- WZ GaAs, neutral interstitial Li (Li(i)), Ga-rich case, periodic cell with 36 atoms: r²SCAN+D3(BJ) (remark: doubtful: it includes the strain energy of another functional's geometry) E_form 0.50 eV
- TaNbO5 (space group #25), neutral antisite Nb on the Ta sublattice (Nb(Ta)), supercell size: 28 atoms, reference: pure elements: DFT-PBEsol (remark: doubtful: it includes the strain energy of another functional's geometry) E_form 0.72 eV
- YScInN3 (space group #44), neutral Sc vacancy (V(Sc)), supercell size: 30 atoms, reference: pure elements: SevenNet-0 (machine-learned potential) E_form 6.23 eV
- Sn3GeSe8 (space group C2/m), neutral Se vacancy (site 1 of 4), 24-atom cell, from the pure elements: PET-OMAD-S (machine-learned potential) (remark: doubtful: it includes the strain energy of another functional's geometry) E_form 1.20 eV
- ordered Ge0.5Si0.5O2 (space group #4), neutral O vacancy (V(O)) (site 2 of 4), supercell size: 24 atoms, reference: pure elements: DFT-PBE (remark: doubtful: it includes the strain energy of another functional's geometry) E_form 2.93 eV
- orthorhombic RuB2, neutral antisite B on the Ru sublattice (B(Ru)), Ru-rich case, periodic cell with 24 atoms: PET-MAD-S 1.6 (machine-learned potential) E_form 5.31 eV
- Ga3Ge2 (space group #166), neutral Ga vacancy (V(Ga)) (next to 6 Ga and 6 Ge), Ga-rich case, periodic cell with 35 atoms: MACE-MPA-0 (machine-learned potential) E_form 0.10 eV
- ordered Zr0.5Ti0.5H2 (space group #12), neutral Ti vacancy (V(Ti)), supercell size: 24 atoms, reference: pure elements: WC (remark: doubtful: it includes the strain energy of another functional's geometry) E_form 2.86 eV
- MgCd2ZnS4 (space group P3m1), neutral S vacancy (next to 1 Cd and 3 Mg), 32-atom cell, from the pure elements: AM05 (remark: doubtful: it includes the strain energy of another functional's geometry) E_form 3.35 eV
- Mg3La3TlGa2 (space group #143), neutral Ga vacancy (V(Ga)) (next to 3 La and 6 Mg), supercell size: 27 atoms, reference: pure elements: DFT-PBEsol (remark: doubtful: it includes the strain energy of another functional's geometry) E_form 2.18 eV
- Li4AgF5 (space group #12), neutral Li vacancy (V(Li)) (6-fold site), supercell size: 30 atoms, reference: pure elements: DFT-PBEsol E_form 4.87 eV
- In2GaSb3 (space group #156), neutral Ga vacancy (V(Ga)), supercell size: 24 atoms, reference: pure elements: DFT-PBEsol (remark: doubtful: it includes the strain energy of another functional's geometry) E_form 2.35 eV
- SrCu2Sb2 (space group #129), neutral Sb vacancy (V(Sb)) (5-fold site), supercell size: 30 atoms, reference: pure elements: PBE+D3 (remark: doubtful: it includes the strain energy of another functional's geometry) E_form 2.57 eV
- NbWS4 (space group #59), neutral antisite W on the Nb sublattice (W(Nb)), supercell size: 24 atoms, reference: pure elements: PBE+D3(BJ) E_form 0.63 eV
- cubic perovskite CsCaF3, neutral Cs vacancy (V(Cs)), supercell size: 35 atoms, reference: pure elements: SevenNet-l3i5 (machine-learned potential) E_form 4.64 eV
- BAs, neutral B vacancy (V(B)) in a sheet, B-rich case, periodic cell with 32 atoms: PET-OMat-S (machine-learned potential) E_form 1.30 eV
- sulvanite-type Cu3TaSe4 (space group #215), neutral Se vacancy (V(Se)), supercell size: 32 atoms, reference: pure elements: MACE-MPA-0 (machine-learned potential) E_form 3.14 eV
- ordered MoSe0.5Te1.5 (space group #156), neutral antisite Se on the Te sublattice (Se(Te)) (site 1 of 3), supercell size: 24 atoms, reference: pure elements: MACE-MPA-0 (machine-learned potential) (remark: doubtful: it includes the strain energy of another functional's geometry) E_form -0.51 eV
- Ge2SbAsTe5 (space group P3m1), neutral Sb interstitial, 36-atom cell, from the pure elements: SevenNet-0 (machine-learned potential) (remark: doubtful: it includes the strain energy of another functional's geometry) E_form 1.12 eV
- Hf4TaC5 (space group #87), neutral C vacancy (V(C)) (next to 4 Hf and 2 Ta), supercell size: 30 atoms, reference: pure elements: MACE-MPA-0 (machine-learned potential) E_form 1.26 eV
- ordered Sn0.125Si0.875C (space group #8), neutral C vacancy (V(C)) (site 1 of 8), supercell size: 32 atoms, reference: pure elements: LAK (remark: doubtful: it includes the strain energy of another functional's geometry) E_form 3.19 eV
- AuMn (space group Pm-3m), neutral Au vacancy, 32-atom cell, Mn-rich: MACE-MPA-0 (machine-learned potential) E_form 1.27 eV
- PbFCl-type YOCl, neutral interstitial H (H(i)), supercell size: 24 atoms, reference: pure elements: DFT-PBEsol (remark: doubtful: it includes the strain energy of another functional's geometry) E_form 3.48 eV
- GeSi3C3Sn (space group #160), neutral interstitial H (H(i)), supercell size: 32 atoms, reference: pure elements: DFT-PBEsol E_form 0.37 eV
- SnTi2O6 (space group #5), neutral interstitial H (H(i)), supercell size: 36 atoms, reference: pure elements: r²SCAN+D3(BJ)-ATM (remark: doubtful: it includes the strain energy of another functional's geometry) E_form 0.73 eV
- GeSi4C (space group #44), neutral Si vacancy (V(Si)) (site 1 of 4), supercell size: 30 atoms, reference: pure elements: DFT-PBEsol E_form 0.84 eV
- ordered Ga0.2Al0.8Sb (space group #44), neutral antisite Sb on the Al sublattice (Sb(Al)) (site 1 of 2), supercell size: 30 atoms, reference: pure elements: DFT-r2SCAN E_form 2.07 eV
- LaZnPO (space group #129), neutral P vacancy (V(P)), -2.4% biaxial strain in the (001) plane of the ordered structure, 32-atom supercell, referenced to the pure elements: WC (remark: doubtful: it includes the strain energy of another functional's geometry) E_form 2.84 eV
- ordered Ga0.5Al0.5Sb (space group #156), neutral antisite Al on the Ga sublattice (Al(Ga)), supercell size: 36 atoms, reference: pure elements: DFT-PBEsol E_form -0.02 eV
- tetragonal rutile VO2, neutral interstitial B (B(i)), V-rich case, periodic cell with 24 atoms: DFT-PBEsol E_form -1.86 eV
- rock-salt TiN (space group Fm-3m), neutral Ti vacancy, 32-atom cell, N-rich: SevenNet-0 (machine-learned potential) E_form 0.16 eV
- FeSi-type CrSi, neutral Cr vacancy (V(Cr)), Cr-rich case, periodic cell with 32 atoms: DFT (LDA) (remark: doubtful: it includes the strain energy of another functional's geometry) E_form 1.89 eV